First-principles data

GAM gives In₂BiTe (P4/mmm, no. 123) (cell parameters taken from In₂BiSe) a density of states within about 0.2 eV of the Fermi level of 0.438 states/eV per atom and a mean Fermi velocity of 8.495 10⁵ m/s. MACE-MPA-0 (machine-learned potential) gives CaRuO₄ (I4₁/amd, no. 141) a volume of 15.3 Å³ per atom. DFT (PBEsol) gives AuPbBi (P3m1, no. 156) (under biaxial strain of -1% in the (0001) plane) (remark: doubtful) an energy relative to the unstrained cell of 0.797 meV/atom. r²SCAN+D4 predicts that C₇H₅NS₅ (P-1, no. 2) has a formation energy of 0.08 eV per atom.